Compound  Space group  System  Theory  Remark  Result
PH3 adspecies on the Al termination of NiAl(100)  -  -  rev-vdW-DF2  -  ΔZPVE on adsorption 0.06 eV; net Bader charge of the adsorbate -0.19 e; adsorbate-induced work function change, one adsorbate per 1.0 nm² -0.55 eV; wavenumber of the stiffest harmonic adsorbate mode 2340 cm⁻¹
isolated slab with 6 metal-atom layers built from bulk P21/c Hf0.5Zr0.5O2 in the (111) orientation  -  Hf and Zr in alternate planes, bare, doped with 1 Ti for Hf per 49 Å² cell, dopants in the middle layers  r2SCAN+rVV10  not checked against measurements; the k-mesh can miss a band edge  ionisation energy on the higher-vacuum-level side 7.18 eV; ionisation energy on the lower-vacuum-level side 6.95 eV; depth of the conduction band minimum below the higher of the two surface vacuum levels 3.97 eV; depth of the conduction band minimum below the lower of the two surface vacuum levels 3.74 eV; calculated band-gap energy (counting any surface states) 3.21 eV
N diffusing outward at the Co(0001) surface in the ferromagnetic state  -  5 N adatoms per cell (10.5 per nm²), the least tightly bound one going from its lowest-energy absorbed state 2.15–4.3 Å deep to the lowest-energy one up to 2.15 Å deep, the rest staying on the surface  rev-vdW-DF2 + harmonic transition-state theory  not checked against measurements  log₁₀ rate constant (s⁻¹) at 200 °C -0.7; log₁₀ rate constant (s⁻¹) at 300 °C 1.7; log₁₀ rate constant (s⁻¹) at 400 °C 3.4
zinc-blende GaP  F-43m  Zr on Ga's site, charge -1, spin 1, about Td symmetry  r2SCAN on HSE06 geometries  -  net spin magnetization summed over all Ga sites 0.40 electrons; net spin magnetization summed over all P sites 0.54 electrons; net spin magnetization summed over all Zr sites 1.06 electrons
(0001)-oriented β-Si3N4 with surface concentrations of 6.0 × 10¹⁴ NH2/cm² and 6.0 × 10¹⁴ NH/cm²  -  C atom (in a molecule with no bond to the surface; bonded to 3 H and N; one of 4 alike) of intact adsorbed Zr(NEtMe)4, adsorbed at a surface density of 0.67 × 10¹⁴ per cm²  r2SCAN ΔSCF on r2SCAN+rVV10 geometries  not checked against measurements  C 1s core-level shift (CLS) vs. gas-phase Zr(NEtMe)4 C bonded to 3 H and N, mean of 4 alike atoms -1.11 eV; initial-state part of the C 1s shift (relative to C bonded to 3 H and N in gaseous Zr(NEtMe)4, a mean over 4 such atoms) -0.25 eV; final-state (screening) part of the C 1s shift (relative to C bonded to 3 H and N in gaseous Zr(NEtMe)4, a mean over 4 such atoms) -0.86 eV
system of one Br atom and an unsupported 1H-WS2 monolayer with one vacant S site in its upper face  -  -  rev-vdW-DF2 on r2SCAN+rVV10 geometries  r2SCAN+rVV10 missed the one such barrier measured; bonds of the sheet break open; partly strain, at r2SCAN+rVV10's lattice constant  ΔE_TS (permeation, pristine-sheet adatom reference) 6.75 eV
aqueous cleavage of the Si-O bond of Si(C(CH3)3)(OH)2-OSiH3 (a cluster model of a low-k film or a silane's monolayer) by water  -  associative pathway in pure water, 3 extra explicit H2O  r2SCAN-D4/SMD//B3LYP-D4  this method missed its lab check; in ωB97M-V/SMD it lies below a neighboring minimum, so is no barrier from that side  free energy of TS1 with respect to the isolated reactants at 25 °C (Si–O formation with 2 H transfers) 97.1 kJ mol⁻¹; ΔG(TS2, Si–O cleavage + H transfer) vs. separated reactants at 25 °C 103.2 kJ mol⁻¹
Ru-Al compound Ru2Al3  I4/mmm, tetragonal  freestanding 1.26-nm-thick (101)-oriented thin film, 21 atomic planes, both surfaces truncated at the Al plane 0.58 Å above the next Al plane, current in the [010] direction at 300 K  RPBE on rescaled r2SCAN geometries  not checked against measurements  ballistic conductance divided by width (G_b/W) 8.34 G₀/nm; specific ballistic conductance G_b/A 0.505 ×10¹⁵ S/m²; Sharvin conductance per unit area relative to the bulk value 1.06; CRTA conductivity divided by the bulk value at identical τ 0.772
wet etching of the Si-N bond in SiF2-NH of the ring cluster SiF2NH(SiH2NH)3 (silicon nitride model) by HF and H3O⁺  -  3 additional explicit water molecules, 1 M preassociated etchant, associative pathway  PBE0-D3(BJ)/SMD//B3LYP-D4  this method missed its lab check; in ωB97M-V/SMD it lies below a neighboring minimum, so is no barrier from that side  G_rel of the 2nd TS (H transfer, 25 °C, reference: reactants at infinite separation) -6.1 kJ mol⁻¹
initial complex of NiCl2 with Al(C2H5)3 on the gas-phase ligand-exchange pathway to Ni(C2H5)Cl + Al(C2H5)2Cl  -  triplet spin state  ωB97X-D3(BJ)  -  relative entropy at 298 K and 1 bar (vs. separated reactants) -139.3 J/(mol K); Ni–Al bond length (additional bond between the reactants) 2.52 Å; Mayer bond order for the additional inter-reactant Ni-Al bond 0.27; net charge of the first reactant fragment from Hirshfeld population analysis -0.28 e; N_α − N_β on the first reactant fragment 1.05
α-cristobalite SiO2(101) with 4.9 single silanols per nm²  -  band of the antisymmetric deformation of CH3 bonded to N (12 modes per cell) at the reacting site after the step Ge-O-H* + Hf(NMe2)4 → Ge-O-Hf(NMe2)3* + HNMe2 (earlier: GeCl4 binds at O-H and loses Cl as HCl, then H2O replaces the grafted group's Cl with OH, releasing HCl (three times)), 1.6 nm² cell  rev-vdW-DF2  such values missed their lab check in r2SCAN+rVV10; the product may have lower forms  intensity-weighted average harmonic wavenumber 1436 cm⁻¹
Au diffusion in bulk fcc Ir  -  -  DFT-PBEsol  the same calculation in r2SCAN missed its lab check  Au–V pair migration energy (Ir sites) 2.77 eV
fluorinated α-Al2O3(0001) with 15.3 F/nm²  -  reaction Al(SCH3)* + 2 F* → Al vacancy + AlF2(SCH3)(g) at a top Al atom (originally bonded to 3 O and 3 F), A = 1.37 nm² per surface cell  HSE06-D3(BJ)//r2SCAN+rVV10  not checked against measurements  desorption energy (E_des) of the etch product 3.87 eV
intermediate minimum on the potential energy surface for the gas-phase ligand exchange TiH3Cl + BH3 → TiH4 + BH2Cl  -  total spin 0, having both the existing and the new bonds  ωB97X-D3(BJ)  -  Ti-Cl bond length (bond that breaks during the reaction) 2.44 Å; titanium-chlorine bond order from Mayer analysis for the bond that the reaction breaks 0.49; B-H bond length (bond that breaks during the reaction) 1.25 Å; boron-hydrogen bond order from Mayer analysis for the bond that the reaction breaks 0.74; Ti–H distance (bond formed in the reaction) 1.99 Å; Mayer bond order of the Ti–H bond formed in the reaction 0.25
iPrOH adsorbed on bare rutile TiO2(110)  -  0.87 intact molecules per nm²  r2SCAN+rVV10  -  energy cost of deforming the surface to its adsorbed geometry 0.33 eV; ΔE_def of the adsorbate 0.11 eV; interaction energy (E_int) of the distorted fragments, adsorbate and surface -1.95 eV; adsorption energy contribution from nonlocal vdW correlation -0.36 eV
bare Si0.5Ge0.5(001)-2×1  -  band of the Si-H stretch of SiH3 bonded to Si (the higher in wavenumber of 2 such; 2 modes per cell) at the reacting site after the step Si2H6(g) → Si2H5* + H* (at the two atoms of one dimer (bare Si and bare Si)), A_cell = 2.5 nm²  rev-vdW-DF2  not checked against measurements; the product may have lower forms  IR band intensity per simulation cell (electric field along the surface normal) 49 km/mol
cubic gallium antimonide  -  Zn_{Ga}-H_{i} complex, lowest-energy configuration for each charge state  DFT-HSE06  it may have changed its form; not checked against measurements  strain-induced change in formation energy of the defect in charge state 0, most favourable orientation, (001) biaxial strain of -2% 79 meV
one Ar atom on a free-standing trigonal-prismatic (1H) WSe2 monolayer with one missing Se in each face at the closest possible spacing  -  -  transition-state theory on RPBE-D3(0) on r2SCAN+rVV10 geometries  not checked against measurements; bonds of the sheet break open; new bonds form within the sheet; rough, by a factor of ten or more; no tunnelling  log10 of the permeation rate per pore in s⁻¹ from the gas at 1 bar and 25 °C -98.4; log10 of the permeation rate per pore in s⁻¹ from the gas at 1 bar and 400 °C -40.1
non-crystalline In–Ga–Zn oxide with [In]:[Ga]:[Zn] = 4:1:1  -  O atom (bonded to 2 In and 1 Ga; 3.02 Å from the defect) at an O vacancy holding two H (charge +2; as one H on metal and a hydroxyl; the missing O was bonded to 3 In and 1 Zn; nearest metals In at 2.1 Å, In at 2.3 Å, Zn at 2.3 Å, In at 2.6 Å and Ga at 3.3 Å)  DFT-r2SCAN  not checked against measurements; a learned potential made the glass; without the cell's charged background, about 0.2 eV higher per unit of positive charge; with the core hole its sign may differ  O 1s binding energy shift in the initial-state approximation, relative to the O mean in the pristine film -0.15 eV; ΔE_B(O 1s, initial state) with respect to the same site in the defect-free cell 0.09 eV
a free-standing (111) film of 5 cation layers cut from cubic (Fm-3m) ZrO2  -  with 2 H2O taken up on each face per 45 Å² cell  r2SCAN+rVV10  not checked against measurements; the film left that phase as it relaxed, and what it became depends on the search  mean d(M–OH) for surface OH bonded to 3 cations 2.34 Å; mean net Bader charge of OH bridging 3 cations at the surface -0.70 e
diamond cubic Si  Fd-3m  Ga on Si's site next to interstitial Ni, charge -1, atom: Si with 3 Si at 2.34 Å and 1 Ga at 2.39 Å, 2.4 Å from the defect  HSE06 ΔSCF on r2SCAN geometries  such values missed their lab check; one k-point can split like atoms by about 0.3 eV; the frozen core may make Si's shifts 10 to 20% too large  Si 2p core-level shift (CLS) referenced to the ideal bulk crystal -0.74 eV
In-Zn-O in the amorphous phase (In:Zn at. ratio 5:1)  -  O vacancy holding one H (charge 0; as H on metal; the missing O was bonded to 3 In; nearest metals In at 2.1 Å, In at 2.1 Å, In at 2.2 Å, In at 3.1 Å and Zn at 3.5 Å)  LAK on r2SCAN geometries  not checked against measurements; a learned potential made the glass; the structure isn't a minimum in HSE06; it may ionize in a larger cell; this form is never the stable one in HSE06  rms EPR linewidth ΔB_rms (whole pattern, In, Ga and H hyperfine structure) 308.0 mT; overall ESR hyperfine broadening from In, Ga and H nuclei (standard deviation σ, single dominant nucleus excluded) 72.6 mT; normalized participation ratio of the spin density (~170-atom cell) 0.046
Ti(0001) with 0.8 Br per nm² on its terrace  -  etch step *TiBr + *Br → TiBr2(g) (the Ti is an adatom, and takes Br from the terrace), 1.19 nm² cell  rev-vdW-DF2//r2SCAN+rVV10  not checked against measurements; a higher saddle may lie on the way; a lower path may exist; its electronic state is in doubt; other bonds change too; r2SCAN+rVV10's magnetism here may be an artefact; the open-shell product is less sure  effective activation energy E_a,eff (largest uphill climb from any state to a later one, desorption included) 5.04 eV
thermal ALD of rhodium on Rh(111) with [RhCl(PF3)2]2 as the precursor and N2O as the co-reactant  -  doses: 10 Pa for 2 s then 100 Pa for 10 s, with 5 s purges  a mean-field microkinetic model on r2SCAN+rVV10//rev-vdW-DF2 (worse than guessing on published processes)  this model missed its lab check; the slab's lower magnetic state isn't used; no growth of Rh, with solid RhO2 favoured; that may be false, as this functional puts deposition too far uphill  net growth per cycle of rhodium at a deposition temperature of 200 °C 0.00 atoms/nm²
monoclinic hafnium oxide  P21/c, monoclinic  In_{Hf}-In_{Hf} complex, charge -1, spin 1/2, about C1 symmetry, nucleus: O with 2 Hf at 2.01 to 2.04 Å and 1 In at 2.22 Å, 2.74 Å from the atom with the most spin  DFT-HSE06  this charge is never the stable one  isotropic hyperfine parameter a for ¹⁷O -4.95 MHz; anisotropic part b of the ¹⁷O hyperfine interaction (A∥ = a_iso + 2b) -6.31 MHz; ¹⁷O quadrupole coupling constant 0.72 MHz; asymmetry parameter of the electric-field-gradient (EFG) tensor 0.45; net unpaired spin inside the atomic Voronoi polyhedron 0.034 electrons; s contribution to the site's PAW-sphere spin magnetisation 0.001 electrons
amorphous SrTiO3  -  reaction Sr-O + NH3 → Sr-NH2 + H-O of one molecule with one Sr-O bond, at one 2.41 Å bond picked for a low transition state, with the attacked Sr bonded to 7 O, and the leaving O to 2 Ti and 1 Sr at angles of 106° and 159° to the bond  rev-vdW-DF2 on r2SCAN+rVV10 geometries  not checked against measurements; a learned potential made the glass; other bonds change too; the search is unsure in glasses with a metal  E(pre-reaction complex) − E(empty glass) − E(free molecule) -0.19 eV
Br loss from TaBr5* to give TaBr4* and Br* on the Si-terminated (10-12) facet of TaSi2 already carrying 11.8 Si adatoms per nm²  -  lateral cell area: 1.53 nm²  optB88-vdW//rev-vdW-DF2  the same calculation in rev-vdW-DF2 missed its lab check on clean surfaces' barriers; the clean surface was searched harder than the layer; the top lies below the separated reactants or products  change in apparent activation energy relative to the clean surface, both measured from the gas phase 0.34 eV
Mo(110)/double-layer graphene coincidence interface containing Zn  -  one solute atom per 1.12 nm², matched at 16:22 surface cells, rotated by 6.2°, graphene strained by -0.1% and -2.6%  rev-vdW-DF2  the same calculation in r2SCAN missed its lab check; an idealized interface, with no sites tried inside the graphene  change in work of separation per solute atom (Rice-Wang model, solute left on the graphene surface, negative for embrittlement) 1.44 eV
hexagonal gallium nitride  -  Cd_{Ga}-Mg_{Ga} complex, total magnetization (μB): 1 for q = -1, 0 for q = -2  DFT-HSE06  the pair isn't bound at some charges; such values missed their lab check  full width at half maximum of the emission band at 0 K for electron capture at charge -1 0.39 eV; full width at half maximum of the emission band at 0 K for hole capture at charge -2 0.33 eV
single Ir impurity atom in a borosilicate glass of composition four B to 15 Si  -  q = +3 e, Fermi level in mid-gap, arithmetic mean over the global-minimum sites of the cells  DD-PBE0 on r2SCAN geometries  not checked against measurements; the glass is a bond-switching model  solution energy (atomic Ir reference) 3.79 eV
reaction Ru(EtCp)(dmpd)* + O* → Ru(cyclo[C(CH2CH3)CCHCHCH])(dmpd)* + OH* on Ru(10-15) precovered with 5.9 O per nm²  -  1.69 nm² cell, dmpd: 2,4-dimethylpentadienyl  optB88-vdW//rev-vdW-DF2  the same calculation in rev-vdW-DF2 missed its lab check on clean surfaces' barriers; the barrier may be far too high, as the path may not begin at the reactant's lowest pose; the layer rearranges into a higher form than its reference, and a lower one may exist; the search may have missed a lower arrangement of the layer; the clean surface was searched harder than the layer; the clean surface's cell may differ in width; it binds differently on the clean surface  change in apparent activation energy relative to the clean surface, both measured from the gas phase 1.96 eV
VN  P-6m2  dissolved Ni, rich limits set by the pure elements or spontaneous vacancies, ignoring other compounds  DFT-r2SCAN  not checked against measurements  equilibrium interstitial diffusion activation energy Q in the V-rich limit, measured from its lowest-energy site 6.18 eV; equilibrium interstitial diffusion activation energy Q in the N-rich limit, measured from its lowest-energy site 8.89 eV